Simulation summary

| Formula | System | Functional | Remark | Result |
|---|---|---|---|---|
| peroxo defect of charge +2 arising from hole self-trapping in noncrystalline In-Ga oxide (In:Ga molar ratio 1:5) | on atoms within a few Å of an O site at the top of the valence band, originally bonded to Ga at 1.82 Å, Ga at 2.07 Å, In at 2.08 Å, Fermi level at the conduction band minimum, against the perfect film | HISS | a learned potential made the glass; not checked against measurements, and a related check on crystals missed; one site in one model | formation energy in charge state +2 5.59 eV |
| star-C4 adsorbed on Ir(111) | star-C4: three bare carbon atoms around a fourth | r²SCAN+rVV10//rev-vdW-DF2 | the same calculation in rev-vdW-DF2 missed its lab check | formation energy (reference species: CH$_{4}$(g), H$_{2}$(g)) 7.72 eV |
| interstitial O$_{2}$ in amorphous Ga-Zn-O (Ga:Zn = 1:5) | at a site beside a void where it rests at charge 0 as a triplet O2 molecule, with O bonded to Zn at 2.49 Å, and O bonded to no metal, Fermi level at the conduction band minimum, against O2 gas | hybrid DFT (HSE06) | a learned potential made the glass; not checked against measurements, and a related check on crystals missed; without dispersion; one site in one model | formation energy in charge state 0 0.50 eV; formation energy in charge state -1 -0.05 eV; formation energy in charge state -2 -0.52 eV |
| SiIOC(CH$_{3}$)(CHC(CH$_{3}$)(O))* on mixed Ni/Si-terminated NiSi(111) | - | rev-vdW-DF2 | this method missed its lab check | formation energy against CH$_{4}$(g), H$_{2}$O(g), SiH$_{4}$(g), HI(g) and H$_{2}$(g) 1.70 eV |
| CHOH on Cl-precovered Rh(111) (6.0 Cl/nm²) | 1.01 nm² cell | optB88-vdW//rev-vdW-DF2 | the same calculation in rev-vdW-DF2 missed its lab check on clean surfaces | formation energy w.r.t. CH$_{4}$(g) + H$_{2}$O(g) + H$_{2}$(g) 1.23 eV; change in adsorption energy relative to the clean surface (positive = weaker binding) 0.03 eV |
| atomic C adsorbed on Mo(321) precovered with 9.0 C per nm² | 1.11 nm² cell | optB88-vdW//rev-vdW-DF2 | the same calculation in rev-vdW-DF2 missed its lab check on clean surfaces; the surface itself rearranges; the layer rearranges into a higher form than its reference, and a lower one may exist; the search may have missed a lower arrangement of the layer; may include a further rebuilding of the surface | formation energy (reference species: CH$_{4}$(g), H$_{2}$(g)) 1.76 eV; change in adsorption energy relative to the clean surface (positive = weaker binding) 0.72 eV |
| CHCHO adsorbed on Co(0001) | - | rev-vdW-DF2 | this method missed its lab check | formation energy w.r.t. CH$_{4}$(g) + H$_{2}$O(g) + H$_{2}$(g) 2.27 eV |
| atomic Ru adsorbed on Ru(0001) precovered with 9.8 NH per nm² | 1.02 nm² cell | rev-vdW-DF2 | this method missed its lab check on clean surfaces | E$_{form}$ relative to bulk Ru 2.37 eV; change in adsorption energy relative to the clean surface (positive = weaker binding) 1.03 eV |
| CNH$_{2}$ adsorbed on the Si-terminated TiSi(210) surface (b < c < a) | - | optB88-vdW//rev-vdW-DF2 | the same calculation in rev-vdW-DF2 missed its lab check | formation energy w.r.t. CH$_{4}$(g) + NH$_{3}$(g) + H$_{2}$(g) 1.22 eV |
| adsorbed CH$_{3}$C(CH)O on Al-terminated RuAl(100) | - | r²SCAN+rVV10//rev-vdW-DF2 | the same calculation in rev-vdW-DF2 missed its lab check | formation energy w.r.t. CH$_{4}$(g) + H$_{2}$O(g) + H$_{2}$(g) 2.34 eV |
| interstitial H near the interface of Si$_{0.5}$Ge$_{0.5}$ strained to Si(001) | 6.8 Å into the Si from interface 1, bonded to 2 Si at charge +1, bonded to 1 Si at charge -1, Fermi level at the VBM of Si0.5Ge0.5, against H2 molecules | DFT (r2SCAN) | one site in one model; not checked against measurements | defect formation energy in charge state +1 1.55 eV; defect formation energy in charge state 0 1.68 eV; defect formation energy in charge state -1 1.69 eV |
| CNH on Cu(111) | - | optB88-vdW//rev-vdW-DF2 | the same calculation in rev-vdW-DF2 missed its lab check | formation energy w.r.t. CH$_{4}$(g) + NH$_{3}$(g) + H$_{2}$(g) 2.63 eV |